Simulation summary

[r²SCAN] antifluorite magnesium stannide [Fm-3m, #225]: lowest zone-centre optic mode frequency (negative when imaginary) = 194.3 cm^-1